Calculated properties

H + Pd system (two neutral atoms in free space), lowest electronic state found, relative to the separate atoms; scalar-relativistic MP2 (remark: not checked against measurements); interatomic potential energy U(r) at r = 0.6 Å: 55.93 eV; interatomic potential energy U(r) at r = 0.7 Å: 30.28 eV; interatomic potential energy U(r) at r = 0.8 Å: 16.23 eV; interatomic potential energy U(r) at r = 0.9 Å: 8.186 eV; interatomic potential energy U(r) at r = 1 Å: 3.457 eV; interatomic potential energy U(r) at r = 1.1 Å: 0.685 eV
Co + Zn system (two neutral atoms in free space), lowest electronic state found, relative to the separate atoms; scalar-relativistic CCSD(T) (remark: not checked against measurements); interatomic potential energy U(r) at r = 0.7 Å: 391.3 eV; interatomic potential energy U(r) at r = 0.8 Å: 240.3 eV; interatomic potential energy U(r) at r = 0.9 Å: 146.8 eV; interatomic potential energy U(r) at r = 1 Å: 89.94 eV; interatomic potential energy U(r) at r = 1.1 Å: 56.21 eV; interatomic potential energy U(r) at r = 1.2 Å: 35.86 eV
F + Al system (two neutral atoms in free space), lowest electronic state found, relative to the separate atoms; scalar-relativistic MP2 (remark: not checked against measurements); interatomic potential energy U(r) at r = 0.8 Å: 76.05 eV; interatomic potential energy U(r) at r = 0.9 Å: 41.07 eV; interatomic potential energy U(r) at r = 1 Å: 19.87 eV; interatomic potential energy U(r) at r = 1.1 Å: 7.458 eV; interatomic potential energy U(r) at r = 1.2 Å: 0.327 eV; interatomic potential energy U(r) at r = 1.3 Å: -3.668 eV
an isolated pair of neutral Al and Pt atoms, lowest electronic state found, relative to the separate atoms; scalar-relativistic Hartree-Fock (remark: not checked against measurements); interatomic potential energy U(r) at r = 0.6 Å: 816.1 eV; interatomic potential energy U(r) at r = 0.7 Å: 482.5 eV; interatomic potential energy U(r) at r = 0.8 Å: 297.3 eV
V + Pt system (two neutral atoms in free space), lowest electronic state found, relative to the separate atoms; scalar-relativistic LDA (remark: not checked against measurements); interatomic potential energy U(r) at r = 0.7 Å: 701.1 eV; interatomic potential energy U(r) at r = 0.8 Å: 399.1 eV; interatomic potential energy U(r) at r = 0.9 Å: 233.7 eV
Cu + Zr system (two neutral atoms in free space), lowest electronic state found, relative to the separate atoms; scalar-relativistic ωB97M-V (remark: not checked against measurements); interatomic potential energy U(r) at r = 1.2 Å: 44.94 eV; interatomic potential energy U(r) at r = 1.3 Å: 28.12 eV; interatomic potential energy U(r) at r = 1.4 Å: 17.56 eV; interatomic potential energy U(r) at r = 1.5 Å: 10.91 eV; interatomic potential energy U(r) at r = 1.6 Å: 6.687 eV; interatomic potential energy U(r) at r = 1.8 Å: 2.176 eV
K + Ag system (two neutral atoms in free space), lowest electronic state found, relative to the separate atoms; scalar-relativistic ωB97M-V (remark: not checked against measurements); interatomic potential energy U(r) at r = 0.25 Å: 9338.4 eV; interatomic potential energy U(r) at r = 0.3 Å: 6236.3 eV; interatomic potential energy U(r) at r = 0.35 Å: 4234.1 eV; interatomic potential energy U(r) at r = 0.4 Å: 2958.8 eV; interatomic potential energy U(r) at r = 0.45 Å: 2138.7 eV; interatomic potential energy U(r) at r = 0.5 Å: 1586.5 eV
an isolated pair of neutral N and Te atoms, lowest electronic state found, relative to the separate atoms; scalar-relativistic CCSD(T) (remark: not checked against measurements); interatomic potential energy U(r) at r = 1 Å: 67.07 eV; interatomic potential energy U(r) at r = 1.1 Å: 40.56 eV; interatomic potential energy U(r) at r = 1.2 Å: 23.16 eV; interatomic potential energy U(r) at r = 1.3 Å: 12.08 eV; interatomic potential energy U(r) at r = 1.4 Å: 5.245 eV; interatomic potential energy U(r) at r = 1.5 Å: 1.216 eV
Ar + Ba system (two neutral atoms in free space), lowest electronic state found, relative to the separate atoms; scalar-relativistic PBE0 (remark: not checked against measurements); interatomic potential energy U(r) at r = 3.25 Å: 0.190 eV; interatomic potential energy U(r) at r = 3.5 Å: 0.124 eV; interatomic potential energy U(r) at r = 3.75 Å: 0.079 eV; interatomic potential energy U(r) at r = 4 Å: 0.046 eV
an isolated pair of neutral Al and Hf atoms, lowest electronic state found, relative to the separate atoms; scalar-relativistic LDA (remark: not checked against measurements); interatomic potential energy U(r) at r = 0.6 Å: 727.9 eV; interatomic potential energy U(r) at r = 0.7 Å: 423.1 eV; interatomic potential energy U(r) at r = 0.8 Å: 263.2 eV
N + Ar system (two neutral atoms in free space), lowest electronic state found, relative to the separate atoms; scalar-relativistic MP2 (remark: not checked against measurements); interatomic potential energy U(r) at r = 2.4 Å: 0.424 eV; interatomic potential energy U(r) at r = 2.6 Å: 0.192 eV; interatomic potential energy U(r) at r = 2.8 Å: 0.079 eV; interatomic potential energy U(r) at r = 3 Å: 0.027 eV
Cd + La system (two neutral atoms in free space), lowest electronic state found, relative to the separate atoms; scalar-relativistic MP2 (remark: not checked against measurements); interatomic potential energy U(r) at r = 1.6 Å: 26.93 eV; interatomic potential energy U(r) at r = 1.8 Å: 13.47 eV; interatomic potential energy U(r) at r = 2 Å: 6.863 eV; interatomic potential energy U(r) at r = 2.4 Å: 1.375 eV; interatomic potential energy U(r) at r = 2.6 Å: 0.463 eV; interatomic potential energy U(r) at r = 2.8 Å: 0.061 eV
H + Sn system (two neutral atoms in free space), lowest electronic state found, relative to the separate atoms; scalar-relativistic Hartree-Fock (remark: not checked against measurements); interatomic potential energy U(r) at r = 1.2 Å: 2.800 eV; interatomic potential energy U(r) at r = 1.3 Å: 0.857 eV; interatomic potential energy U(r) at r = 1.4 Å: -0.375 eV
Cr + Cu system (two neutral atoms in free space), lowest electronic state found, relative to the separate atoms; scalar-relativistic ωB97M-V (remark: not checked against measurements); interatomic potential energy U(r) at r = 0.6 Å: 596.5 eV; interatomic potential energy U(r) at r = 0.7 Å: 334.1 eV; interatomic potential energy U(r) at r = 0.8 Å: 198.7 eV; interatomic potential energy U(r) at r = 0.9 Å: 121.8 eV; interatomic potential energy U(r) at r = 1 Å: 75.42 eV; interatomic potential energy U(r) at r = 1.1 Å: 47.16 eV
an isolated pair of neutral S and Se atoms, lowest electronic state found, relative to the separate atoms; scalar-relativistic r2SCAN (remark: not checked against measurements); interatomic potential energy U(r) at r = 0.5 Å: 1087.6 eV; interatomic potential energy U(r) at r = 0.6 Å: 601.1 eV; interatomic potential energy U(r) at r = 0.7 Å: 352.8 eV; interatomic potential energy U(r) at r = 0.8 Å: 221.4 eV; interatomic potential energy U(r) at r = 0.9 Å: 144.8 eV; interatomic potential energy U(r) at r = 1 Å: 95.56 eV
an isolated pair of neutral Ne and Au atoms, lowest electronic state found, relative to the separate atoms; scalar-relativistic ωB97M-V (remark: not checked against measurements); interatomic potential energy U(r) at r = 0.25 Å: 7582.5 eV; interatomic potential energy U(r) at r = 0.3 Å: 4856.5 eV; interatomic potential energy U(r) at r = 0.35 Å: 3261.3 eV; interatomic potential energy U(r) at r = 0.4 Å: 2280.0 eV; interatomic potential energy U(r) at r = 0.45 Å: 1636.4 eV; interatomic potential energy U(r) at r = 0.5 Å: 1193.1 eV